Calculated properties

polar orthorhombic Hf0.5Zr0.5O2(111) thin film (space group Pca2_1) with rhodium (111) top and bottom electrodes shorted together, 6 cation planes thick, ordered alloy, fcc Rh strained to fit the film, abrupt single-domain model, polarization counted from cubic fluorite, with 1/2 O removed and 1/2 N added for each outermost cation at its top interface, polarized away from the top interface, at the interface that the polarization points away from / r2SCAN+rVV10 (remark: not checked against measurements) / number of contacts per unit area between film N and electrode Rh atoms 13.3 per nm² / closest N(film)···Rh(electrode) contact 1.99 Å / interatomic distance averaged over N(film)···Rh(electrode) contacts 2.04 Å / number of contacts per unit area between film O and electrode Rh atoms 4.4 per nm² / closest O(film)···Rh(electrode) contact 2.17 Å / interatomic distance averaged over O(film)···Rh(electrode) contacts 2.25 Å